Simulation summary

cesium rubidium aluminum fluoride (CsRbAlF<sub>6</sub>) (P3m1); r²SCAN; interband ε2 (0.5 eV) 8.1; interband ε2 (0.75 eV) 4.4; interband ε2 (1 eV) 0.41; interband ε2 (1.25 eV) 0.06; interband ε2 (1.5 eV) 0.16; interband ε2 (2 eV) 0.03
CaMg<sub>2</sub>Pt<sub>2</sub> intermetallic (I4/mmm); r²SCAN; interband ε2 (3 eV) 10; interband ε2 (5 eV) 3.7
calcium iridium boride (Ca<sub>2</sub>IrB<sub>10</sub>) (Pbam); r²SCAN; interband ε2 (0.5 eV) 19; interband ε2 (0.75 eV) 9.7; interband ε2 (1 eV) 7.5; interband ε2 (1.25 eV) 6.4; interband ε2 (1.5 eV) 4.8; interband ε2 (2 eV) 8.7
Ho2Mo2C3 (C2/m); r²SCAN; interband ε2 (3 eV) 8.7; interband ε2 (5 eV) 10
Ir<sub>2</sub>AuIn<sub>4</sub> intermetallic (R-3m); r²SCAN; interband ε2 (0.5 eV) 71; interband ε2 (0.75 eV) 45; interband ε2 (1 eV) 34; interband ε2 (1.25 eV) 27; interband ε2 (1.5 eV) 21; interband ε2 (2 eV) 17
ScPdPt intermetallic (P6<sub>3</sub>/mmc); r²SCAN; interband ε2 (0.5 eV) 18; interband ε2 (0.75 eV) 31; interband ε2 (1 eV) 31; interband ε2 (1.25 eV) 26; interband ε2 (1.5 eV) 25; interband ε2 (2 eV) 14
Hf<sub>4</sub>TiIn<sub>3</sub> intermetallic (P4/mmm); r²SCAN; interband ε2 (0.5 eV) 62; interband ε2 (0.75 eV) 35; interband ε2 (1 eV) 23; interband ε2 (1.25 eV) 26; interband ε2 (1.5 eV) 26; interband ε2 (2 eV) 17
La<sub>3</sub>Pt<sub>2</sub>Sn<sub>3</sub> intermetallic (Cmcm); r²SCAN; interband ε2 (0.5 eV) 27; interband ε2 (0.75 eV) 34; interband ε2 (1 eV) 23; interband ε2 (1.25 eV) 21; interband ε2 (1.5 eV) 19; interband ε2 (2 eV) 18